Computed values

a 5-layer stack of WS2 in AbA BcB AbA BaB AbA stacking, sites lettered from the bottom, anions in capitals | rev-vdW-DF2 (remark: not checked against measurements; this method probably binds layers somewhat too strongly) | interlayer binding energy per van der Waals gap: 22.71 meV/Å²
5L MoSe2 with layer sequence AbA–BcB–CaC–BcB–CaC (bottom to top), stacking listed bottom to top, anions in uppercase | rev-vdW-DF2 (remark: not checked against measurements; sensitive to the choice of valence shells) | interlayer binding energy per van der Waals gap: 22.60 meV/Å²
a bilayer of H-WSeTe (Se-W-Te from the bottom) sliding from AbA BaB to AbA CbC stacking, sites lettered from the bottom, anions in capitals | optB86b-vdW (remark: not checked against measurements; sensitive to the choice of valence shells) | AbA BaB interlayer binding energy: 25.99 meV/Å² | interlayer slip barrier from AbA BaB stacking: 37.12 meV per unit cell | sliding barrier per area (initial stacking AbA BaB): 3.685 meV/Å² | sliding energy barrier from AbA CbC stacking: 2.73 meV per unit cell | maximum interlayer shear stress τ_max (from AbA BaB stacking): 706 MPa
a 4-layer stack of MoS2 in AbA BcB CbC BaB stacking, sites lettered from the bottom, anions in capitals | rev-vdW-DF2 (remark: not checked against measurements; this method probably binds layers somewhat too strongly) | interlayer binding energy per van der Waals gap: 22.69 meV/Å²